1. orthorhombic SrSn(010)/monoclinic MoO<sub>2</sub>(10-1) interface: r2SCAN+rVV10 work of separation (WoS) 1.58 J/m2, shortest interatomic distance across the interface 2.33 angstrom, contact potential -2.74 eV